DFT results

crystal, space group, case, method, remark, defect formation energy [eV]
trigonal Mg3ZnAl3Ge2, "P31m, No. 157", "neutral vacant Al site, 27-atom cell, from the pure elements", hybrid DFT (HSE06), doubtful: it includes the strain energy of another functional's geometry, 0.4